clean a-Al₂O₃, reaction AlCl3(PMe3)* + PMe3(g) → AlCl3(PMe3)2* at a top Al atom (originally bonded to 3 O), 1.11 nm² slab cell | HSE06-D3(BJ)//r²SCAN+rVV10 (remark: not checked against measurements; a state may be metastable; one patch of a glass that a learned potential made) | reaction energy of the ligand's uptake -0.29 eV
fluorine-terminated m-HfO₂(1̄11) with a F surface density of 18.3 nm⁻², reaction Hf* + F* + HBr(g) → HfBr* + HF(g) at a top Hf atom (originally bonded to already come out onto the surface, 6.3 Å from its site, and has 6 F), rebuilt surface, 1.31 nm² simulation cell | r²SCAN+rVV10 (remark: not checked against measurements; the surface has many rebuilt forms, and lower ones may exist; the surface is metastable, as it has a lower form) | reaction energy of the ligand's uptake 0.00 eV